DFT results

| compound | symmetry | theory | calculated smallest direct band-gap energy E_g,dir [eV] |
|---|---|---|---|
| Zn₂HfGeO₆ | P2₁/c | r²SCAN | 3.04 |